Simulation summary

1. [Ir(C2H3O2)(H2O)5]2+ in water, octahedral, singlet, ligand bound by 1 carboxyl O; ligand, in any protonation state: acetate: B3LYP-D4/C-PCM with no outer waters bond length from Ir to the ligand's carboxyl O 2.021 Å, shortest bond length from Ir to water 2.050 Å, longest bond length from Ir to water 2.093 Å